{"compound": "BaAl2Ge2(1 0 1) surface", "space_group": "No. 139", "system": "4.0 Å slab", "method": "SevenNet-l3i5 (machine-learned potential)", "surface energy γ [J/m^2]": 0.56}
{"compound": "Sr2Ca2Mg(1 1 0) surface", "space_group": "No. 139", "system": "5.9 Å slab", "method": "optB88-vdW", "electronic density of states near the Fermi level (within about 0.2 eV) [states/eV per atom]": 1.153}
{"compound": "KRuPb2O6(0 1 0) surface", "space_group": "No. 14", "system": "9.4 Å slab", "method": "r2SCAN", "remark": "doubtful", "spin polarization around the Fermi energy [%]": 49.73}
{"compound": "Ga4Al2N5P", "space_group": "No. 8", "method": "ωB97X", "theoretical largest spacing between adjacent energy levels near the Fermi level [eV]": 5.783, "theoretical HOMO-LUMO gap [eV]": 5.783}
{"compound": "germanium disulphide (GeS2)", "space_group": "No. 122", "system": "Ga incorporated on the Ge sublattice, substituted fraction x = 1/16", "method": "HSE06", "total magnetic moment per cell [μ_B]": 1, "highest spin magnetic moment among all atomic sites [μ_B]": 0.079}
{"compound": "Ru5Pt4", "space_group": "I4/mmm", "system": "(001) surface, 3.8 Å film", "method": "r2SCAN", "electronic density of states near the Fermi level (within about 0.2 eV) [states/eV per atom]": 1.205}
{"compound": "MgAu8Al2(1 1 0) surface", "space_group": "No. 12", "system": "7.7 Å slab", "method": "HSE06", "theoretical energy band gap [eV]": 0.00}
{"compound": "InAl3As2Sb2", "space_group": "P3m1", "system": "(11-20) surface, 10.6 Å film", "method": "r2SCAN", "surface energy γ [J/m^2]": 0.45}